Calculated properties

Bi2Te3-type In2Te3, substitutional antimony impurity at the indium site, 1 in every 14 substituted / PET-MAD-S 1.6 (machine-learned potential) (remark: doubtful: it includes the strain energy of another functional's geometry) / substitution energy 0.16 eV